At the r²SCAN level, YAuZn (space group Pnma) shows a ρ × λ (worst axis) of 21.9 ×10⁻¹⁶ Ω m². At the r²SCAN level, TiCo6Al5 (space group Cmmm) shows a ρ × λ (worst axis) of 46.5 ×10⁻¹⁶ Ω m².